DFT results

Formula; System; Theory; Sn–N separation for the bond that undergoes scission in the reaction [Å]; MBO of the Sn–N bond that breaks in the reaction; H–O separation for the bond that undergoes scission in the reaction [Å]; MBO of the H–O bond that breaks in the reaction; Distance between the Sn and O atoms that become bonded in the reaction [Å]; Mayer bond order of the Sn–O bond formed in the reaction
pre-reaction complex of the gas-phase protonolysis Sn(N(CH₃)₂)4 + HCOOH → Sn(N(CH₃)₂)3(HCOO) + HN(CH₃)₂; singlet spin state; ωB97X-D3(BJ); 2.06; 0.73; 1.04; 0.81; 3.76; 0.03